At the r²SCAN + T-matrix and Boltzmann transport level, a Co interstitial defect in 4H-SiC (4H polytype, charge +1, 2 unpaired electrons, no free-carrier scattering, direction-averaged) (remark: this method missed its lab check on dopants that give free carriers; the defect's scattering is probably a little low; leaves out scattering by the defect's spin or reorientation; rough, as it's largely extrapolated to long waves) shows a κ_ph (T = 300 K, n_def = 1 × 10²¹ cm⁻³) of 77.6 W m-1 K-1.